{"compound": "L12 TiIr3", "space_group": "Pm-3m", "system": "Y substituting for Ti, 1 in 8", "method": "MS-B86bl", "substitution energy [eV]": 2.08}
{"compound": "Cu3AsSe4", "space_group": "P-43m", "system": "Br substituting for Se, 1 in 16", "method": "r²SCAN+D3(BJ)-ATM", "remark": "doubtful: it includes the strain energy of another functional's geometry", "substitution energy [eV]": -0.46}
{"compound": "InGaAs2", "space_group": "Pmm2", "system": "Cd substituting for In (site 1 of 2), 1 in 6", "method": "vdW-DF2", "substitution energy [eV]": 0.56}
{"compound": "FeMn₃B₄", "space_group": "Pm", "system": "Cu_Fe, 1 in 4", "method": "GGA-PBEsol", "substitution energy [eV]": 1.53}
{"compound": "Ge₆SSe₃Te₂", "space_group": "P3m1", "system": "P_Te (site 2 of 2), 1 in 6", "method": "GGA-PBEsol", "remark": "doubtful: it relaxed to a cell whose proportions differ from the given one's by over 8%", "substitution energy [eV]": 0.41}
{"compound": "GaIn₂BSb₄", "space_group": "Pmm2", "system": "Pb_In, 1 in 8", "method": "PET-MAD-S 1.6 (machine-learned potential)", "substitution energy [eV]": 0.87}
{"compound": "SrB₂MnO₆", "space_group": "R3̄", "system": "N_O, 1 in 24", "method": "r²SCAN", "substitution energy [eV]": 4.56}
{"compound": "rubidium bisulfide (RbHS)", "space_group": "R3m", "system": "Cs_Rb, 1 in 12", "method": "PET-MAD-S 1.6+D3(BJ) (machine-learned potential)", "substitution energy [eV]": 0.01}
{"compound": "W5Si3", "space_group": "C2/c", "system": "Zr substituting for W (15-fold site), 1 in 20", "method": "AM05", "remark": "doubtful: it includes the strain energy of another functional's geometry", "substitution energy [eV]": -1.09}
{"compound": "monoclinic CaGe₂O₅", "system": "Zn_Ge (6-fold site), 1 in 8", "method": "HSE", "remark": "doubtful: it includes the strain energy of another functional's geometry", "substitution energy [eV]": 4.72}
{"compound": "In₃Sc₂YTe₆", "space_group": "C2/m", "system": "I_Te (site 1 of 2), 1 in 18", "method": "r²SCAN", "substitution energy [eV]": 0.49}
{"compound": "Zr9Mo4O3", "space_group": "P63/mmc", "system": "Ta substituting for Zr (14-fold site), 1 in 18", "method": "BEEF-vdW", "substitution energy [eV]": 0.74}